Calculated properties

AK13 run on potassium indium telluride (KInTe₂) [I4/mcm], with the lattice vectors of TlInTe₂ finished: calculated direct band gap = 1.814 eV
WC run on pyrite-type GeO₂ finished: calculated direct band gap = 1.266 eV; vs expt.: GeO2 (rutile, P42/mnm): optical gap 5.35 eV (direct-allowed transition)